Computed values

an O vacancy near the o-Hf0.5Zr0.5O2(100)/a-Al2O3 interface (5.9 Å into the orthorhombic Hf0.5Zr0.5O2 from interface 1, total charge 0, reaction: among the atoms of the O vacancy + H2, a step that breaks Zr-H and Hf-H and forms Hf-H) was studied in RPBE (remark: one path at one site in one model; a more direct path may be much lower; a doubtful saddle; no saddle lies above both ends; not checked against measurements), where its energy of the transition state relative to the neutral site alone and H2 in the gas equals 0.17 eV.
Within r2SCAN+rVV10, a regular Zn-O bond near the interface of amorphous Al2O3 on ZnO(11-20) (0.1 Å into the ZnO from interface 1, total charge 0, reaction: Zn-O + H2 → Zn-H + H-O) (remark: one path at one site in one model; not checked against measurements) is found to have an energy of the transition state relative to the neutral site alone and H2 in the gas of 2.34 eV and an energy of the final state relative to the neutral site alone and H2 in the gas of 1.93 eV.
Within HISS, a vacant oxygen site near the boundary between the Al2O3 overlayer and arsenic-terminated In0.5Ga0.5As(001) (1.8 Å into the amorphous Al2O3 from interface 1, the upper As-terminated (001) face of In0.5Ga0.5As against Al2O3, total charge 0, reaction: the O vacancy + H2 → 2 H on its cations) (remark: one path at one site in one model; an end point may not be fully relaxed; not checked against measurements) is found to have an energy of the transition state relative to the neutral site alone and H2 in the gas of 0.76 eV and an energy of the final state relative to the neutral site alone and H2 in the gas of -1.17 eV.
Within hybrid DFT (HSE06), a regular Si-O bond near the interface of HfO2/SiO2 on the Si(110) surface (1.0 Å into the amorphous SiO2 from interface 1, the upper (110) face of Si against SiO2, total charge 0, reaction: among the atoms of Si-O + H2, a step that breaks H-H and forms O-H and Si-H) (remark: one path at one site in one model; a more direct path may be much lower; may include a change elsewhere in the stack; not checked against measurements) is found to have an energy of the transition state relative to the neutral site alone and H2 in the gas of 2.24 eV.
Within DFT (r2SCAN), oxygen vacancy (V_O) in the vicinity of the SiO2/Ge(001) interface (0.5 Å into the amorphous SiO2 from interface 1, total charge 0, reaction: Si-Ge + H2 → Si-H + H-Ge) (remark: one path at one site in one model; an end point may not be fully relaxed; may include a change elsewhere in the stack; more than one step, with one saddle converged; not checked against measurements) is found to have an energy of the transition state relative to the neutral site alone and H2 in the gas of 1.88 eV.
Within r2SCAN+rVV10, V_O near the SiO2/polar-face 4H-SiC interface (model 3) (1.9 Å into the amorphous SiO2 from interface 1, the Si face, (0001), of 4H-SiC against SiO2, total charge 0, reaction: Si-Si + H2 → Si-H + H-Si) (remark: one path at one site in one model; not checked against measurements) is found to have an energy of the transition state relative to the neutral site alone and H2 in the gas of 1.69 eV and an energy of the final state relative to the neutral site alone and H2 in the gas of -0.91 eV.